Calculated properties

AlSb (F-43m) with a substitutional silicon concentration of 1.1×10²¹ cm⁻³ (6.25% of the antimony sublattice), without spin-orbit coupling, r2SCAN+rVV10 cell size and shape kept as before doping, periodically spaced neutral dopants | r2SCAN (remark: not checked against measurements) | valence band maximum relative to the Fermi level in the undoped crystal with the same hole density and a uniform neutralising background: 0.271 eV